Computed values

[r²SCAN] Mn3PdPt4 (space group Cmmm, orthorhombic): number of electrons in occupied 3d states per Mn atom = 5.5, centre of gravity of the occupied Mn 3d states with respect to the Fermi energy = -3.06 eV, number of electrons in occupied 4d states per Pd atom = 9.3, centre of gravity of the occupied Pd 4d states with respect to the Fermi energy = -2.94 eV, number of electrons in occupied 5d states per Pt atom = 9.1, centre of gravity of the occupied Pt 5d states with respect to the Fermi energy = -3.29 eV
[r²SCAN] La6Rh3Ag (space group P2_1/m, monoclinic): number of electrons in occupied 5d states per La atom = 2.1, centre of gravity of the occupied La 5d states with respect to the Fermi energy = -1.88 eV, number of electrons in occupied 4f states per La atom = 0.2, centre of gravity of the occupied La 4f states with respect to the Fermi energy = -2.15 eV, number of electrons in occupied 4d states per Rh atom = 8.3, centre of gravity of the occupied Rh 4d states with respect to the Fermi energy = -2.75 eV
[r²SCAN] Fe4Pd5Cu (space group P4/mmm): number of electrons in occupied 3d states per Fe atom = 6.5, centre of gravity of the occupied Fe 3d states with respect to the Fermi energy = -3.26 eV, number of electrons in occupied 4d states per Pd atom = 9.3, centre of gravity of the occupied Pd 4d states with respect to the Fermi energy = -3.38 eV, number of electrons in occupied 3d states per Cu atom = 9.8, centre of gravity of the occupied Cu 3d states with respect to the Fermi energy = -2.27 eV
[r²SCAN] Ca2Ga3Al4Ge (space group P-4m2, tetragonal): number of electrons in occupied 4s states per Ga atom = 1.1, centre of gravity of the occupied Ga 4s states with respect to the Fermi energy = -6.99 eV, number of electrons in occupied 4p states per Ga atom = 2.6, centre of gravity of the occupied Ga 4p states with respect to the Fermi energy = -3.28 eV, number of electrons in occupied 3p states per Al atom = 2.2, centre of gravity of the occupied Al 3p states with respect to the Fermi energy = -4.08 eV
[r²SCAN] Ba8Ag2In (space group C2/m, monoclinic): number of electrons in occupied 5p states per In atom = 3.5, centre of gravity of the occupied In 5p states with respect to the Fermi energy = -0.77 eV
[r²SCAN] Ca2YAl9 (space group R-3m, rhombohedral): number of electrons in occupied 4d states per Y atom = 2.2, centre of gravity of the occupied Y 4d states with respect to the Fermi energy = -2.06 eV, number of electrons in occupied 3p states per Al atom = 2.3, centre of gravity of the occupied Al 3p states with respect to the Fermi energy = -3.53 eV
[r²SCAN] VNi4Pt4 (space group P1): number of electrons in occupied 3d states per V atom = 3.8, centre of gravity of the occupied V 3d states with respect to the Fermi energy = -2.58 eV, number of electrons in occupied 3d states per Ni atom = 8.8, centre of gravity of the occupied Ni 3d states with respect to the Fermi energy = -2.02 eV, number of electrons in occupied 5d states per Pt atom = 9.0, centre of gravity of the occupied Pt 5d states with respect to the Fermi energy = -4.01 eV
[r2SCAN+rVV10] Cs2PtI4Br2 (space group I4/mmm, tetragonal): number of electrons in occupied 5p states per Cs atom = 6.0, mean energy of the filled cesium 5p states measured from the valence band edge = -7.44 eV, number of electrons in occupied 5d states per Pt atom = 8.5, mean energy of the filled platinum 5d states measured from the valence band edge = -3.80 eV, number of electrons in occupied 5p states per I atom = 5.3, mean energy of the filled iodine 5p states measured from the valence band edge = -1.73 eV
[r2SCAN+rVV10] Y7BiSe5 (space group Cmcm): number of electrons in occupied 4d states per Y atom = 2.2, number of electrons in occupied 6s states per Bi atom = 1.6, centre of gravity of the occupied Bi 6s states with respect to the Fermi energy = -11.51 eV, number of electrons in occupied 6p states per Bi atom = 3.7, centre of gravity of the occupied Bi 6p states with respect to the Fermi energy = -3.11 eV, number of electrons in occupied 4p states per Se atom = 4.6
[r²SCAN] WPd2Pt (space group P4mm): number of electrons in occupied 5d states per W atom = 4.8, centre of gravity of the occupied W 5d states with respect to the Fermi energy = -3.26 eV, number of electrons in occupied 4d states per Pd atom = 9.2, centre of gravity of the occupied Pd 4d states with respect to the Fermi energy = -2.95 eV, number of electrons in occupied 5d states per Pt atom = 8.9, centre of gravity of the occupied Pt 5d states with respect to the Fermi energy = -3.99 eV
[r²SCAN] Ca3SeO6 (space group P2_1/c, monoclinic): number of electrons in occupied 4p states per Se atom = 1.4, mean energy of the filled selenium 4p states measured from the valence band edge = -5.77 eV, number of electrons in occupied 2p states per O atom = 5.1, mean energy of the filled oxygen 2p states measured from the valence band edge = -1.98 eV
[r²SCAN] Cs2NaIrF6 (space group R-3m): number of electrons in occupied 5p states per Cs atom = 5.9, mean energy of the filled cesium 5p states measured from the valence band edge = -7.66 eV, number of electrons in occupied 5d states per Ir atom = 7.0, mean energy of the filled iridium 5d states measured from the valence band edge = -1.81 eV, number of electrons in occupied 2p states per F atom = 5.7, mean energy of the filled fluorine 2p states measured from the valence band edge = -4.75 eV
[r2SCAN+U] Sr2NiTeO6 (space group P2_1/c, monoclinic): number of electrons in occupied 3d states per Ni atom = 8.2, mean energy of the filled nickel 3d states measured from the valence band edge = -2.59 eV, number of electrons in occupied 5s states per Te atom = 0.7, mean energy of the filled tellurium 5s states measured from the valence band edge = -9.28 eV, number of electrons in occupied 5p states per Te atom = 1.2, mean energy of the filled tellurium 5p states measured from the valence band edge = -5.35 eV
[r²SCAN] ScPd2Bi (space group Fm-3m, cubic): number of electrons in occupied 6p states per Bi atom = 3.6, centre of gravity of the occupied Bi 6p states with respect to the Fermi energy = -3.95 eV
[r2SCAN+rVV10] Mg(CH2N5)2·4H2O (space group P-1): number of electrons in occupied 1s states per H atom = 0.4, mean energy of the filled hydrogen 1s states measured from the valence band edge = -7.26 eV
[r²SCAN] Hf4AlGe7 (space group I-4m2, tetragonal): number of electrons in occupied 5d states per Hf atom = 3.3, centre of gravity of the occupied Hf 5d states with respect to the Fermi energy = -2.94 eV, number of electrons in occupied 3p states per Al atom = 2.0, centre of gravity of the occupied Al 3p states with respect to the Fermi energy = -4.25 eV, number of electrons in occupied 4s states per Ge atom = 1.3, centre of gravity of the occupied Ge 4s states with respect to the Fermi energy = -9.09 eV
[r²SCAN] RhPdSn6 (space group C2/m): number of electrons in occupied 5p states per Sn atom = 2.5, centre of gravity of the occupied Sn 5p states with respect to the Fermi energy = -3.47 eV
[r2SCAN+U] V5(PO4)2(P2O7)2 (space group P21/c): number of electrons in occupied 3d states per V atom = 3.1, centre of gravity of the occupied V 3d states with respect to the Fermi energy = -2.88 eV, number of electrons in occupied 3p states per P atom = 1.0, centre of gravity of the occupied P 3p states with respect to the Fermi energy = -7.85 eV, number of electrons in occupied 2p states per O atom = 4.9, centre of gravity of the occupied O 2p states with respect to the Fermi energy = -5.64 eV
[r²SCAN] EuCoSiN (space group P4/nmm, tetragonal): number of electrons in occupied 5d states per Eu atom = 1.4, centre of gravity of the occupied Eu 5d states with respect to the Fermi energy = -3.37 eV, number of electrons in occupied 4f states per Eu atom = 6.6, centre of gravity of the occupied Eu 4f states with respect to the Fermi energy = -0.44 eV, number of electrons in occupied 3d states per Co atom = 8.0, centre of gravity of the occupied Co 3d states with respect to the Fermi energy = -1.88 eV
[r2SCAN+rVV10] Mg(BC4N4)2·2H2O (space group I-42d, tetragonal): number of electrons in occupied 2p states per B atom = 2.3, mean energy of the filled boron 2p states measured from the valence band edge = -5.28 eV, number of electrons in occupied 2p states per C atom = 2.5, mean energy of the filled carbon 2p states measured from the valence band edge = -2.59 eV, number of electrons in occupied 2p states per O atom = 5.1, mean energy of the filled oxygen 2p states measured from the valence band edge = -2.35 eV
[r²SCAN] FeIr2 (space group I4/mmm, tetragonal): number of electrons in occupied 3d states per Fe atom = 6.5, centre of gravity of the occupied Fe 3d states with respect to the Fermi energy = -3.60 eV, number of electrons in occupied 5d states per Ir atom = 7.9, centre of gravity of the occupied Ir 5d states with respect to the Fermi energy = -3.74 eV
[r²SCAN] Y3Zr3IrTe2 (space group P-62m): number of electrons in occupied 4d states per Y atom = 2.3, centre of gravity of the occupied Y 4d states with respect to the Fermi energy = -1.94 eV, number of electrons in occupied 4d states per Zr atom = 3.1, centre of gravity of the occupied Zr 4d states with respect to the Fermi energy = -1.69 eV, number of electrons in occupied 5d states per Ir atom = 7.8, centre of gravity of the occupied Ir 5d states with respect to the Fermi energy = -3.28 eV
[r²SCAN] Sc5Co2Sn (space group I4/mcm, tetragonal): number of electrons in occupied 5p states per Sn atom = 3.6, centre of gravity of the occupied Sn 5p states with respect to the Fermi energy = -2.44 eV
[r2SCAN+U] ordered Sr0.75Ca0.25FeO3 (space group Amm2, orthorhombic): number of electrons in occupied 3d states per Fe atom = 5.6, centre of gravity of the occupied Fe 3d states with respect to the Fermi energy = -6.10 eV, number of electrons in occupied 2p states per O atom = 5.1, centre of gravity of the occupied O 2p states with respect to the Fermi energy = -2.69 eV